Simulation summary

compound; case; theory; remark; ε(0/-2) above the valence band of orthorhombic-phase HfO2 [eV]
O interstitial near the o-HfO2(100)/a-SiO2 interface; 5.6 Å into the orthorhombic HfO2 from interface 2, bonded to 3 Hf + 1 O at charge 0, bonded to 3 Hf at charge -2; r²SCAN; "one site in one model; the same calculation in HSE06 missed its lab check"; 1.52